With WC, we obtain for β-Si3N4 (space group P63/m) (started as P63) a relative energy E_rel (reference: P63/m structure) of 0.00 meV/atom.